Simulation summary

## Pd3NiCu2 in P4/mmm, neutral Pd vacancy (next to 4 Cu and 4 Ni), 24-atom cell
DFT (PBEsol) results
density of states within about 0.4 eV of the Fermi level: 1.104 states/eV per atom
spin polarisation near the Fermi level: -38.93 %
net spin moment of the cell: 5.033 μB
largest spin moment on one atom: 0.903 μB